[PBEsol on HSE06 geometries] wurtzite ZnO [P63mc], N on O's site next to a vacancy of O, charge 0, spin 1/2, about Cs symmetry, nucleus: Zn with 3 O at 1.94 to 1.95 Å, with the most spin, mean of 2 alike (remark: this charge is never the stable one; the isotropic part lacks core polarization): isotropic ⁶⁷Zn hyperfine coupling a = 93.6 MHz, axial ⁶⁷Zn hyperfine coupling b (A∥ = a + 2b) = 5.18 MHz
[PBEsol on HSE06 geometries] IGZO (InGaZnO₄) [P2/m, #10], vacancy on the In sublattice (VIn), Ga and Zn ordered in rows, charge -1, spin 1, on the In site with 6 O at a mean 2.19 Å, about C2h symmetry, nucleus: Zn with 5 O at 1.96 to 2.21 Å, 2.02 Å from the atom with the most spin, mean of 2 alike (remark: this charge is never the stable one; the isotropic part lacks core polarization): isotropic ⁶⁷Zn hyperfine coupling a = -12.4 MHz, axial ⁶⁷Zn hyperfine coupling b (A∥ = a + 2b) = 3.22 MHz